First-principles data

| Crystal | Symmetry | System | Method | Remark | Result | expt. |
|---|---|---|---|---|---|---|
| tetragonal CuLiBr2 | P4/mmm, no. 123 | - | GGA-PBE | - | wavenumber of the lowest-lying optical phonon at the Brillouin zone centre (negative if imaginary) -39.82 cm-1 | - |
| Ga4Al4P3As5 | Pm | -1.6% uniaxial strain along [010] | GGA-PBEsol | - | reciprocal of the direction-averaged inverse hole effective mass 0.231 m_0; E_strained − E_unstrained 2.119 meV atom⁻¹; uniaxial stress (+ tensile, − compressive) -1.961 GPa | - |
| rhombohedral AlGaO3 | R-3c, no. 167 | - | GGA-PBE | doubtful: it includes the strain energy of another functional's geometry | ΔH_f -2.3 eV per atom | - |
| AlAs | - | - | GGA-PBE | - | ε(0) 12 | static permittivity = 10.6 |
| tetragonal Ti2LaKO6 | P4/mmm, no. 123 | - | GGA-PBE | - | V/N 12 Å^3/atom | - |
| trigonal Sn4CuPd3 | P-3m1, no. 164 | - | GGA-PBE | without LO-TO splitting | highest-frequency Γ mode without LO–TO splitting 195 cm-1 | - |
| GaTlSe2 | - | nanosheet | r2SCAN+D3(BJ) | doubtful | E_vac − E_CBM 4.2 eV | - |
| rhombohedral GaInS2 | R3m, no. 160 | - | PBE+D4 | - | reciprocal of the direction-averaged inverse hole effective mass 0.288 m_0 | - |